BiO2 [C2/c], (110) surface, 15.4 Å film; SevenNet-l3i5 (machine-learned potential); surface energy per unit area 0.76 J/m2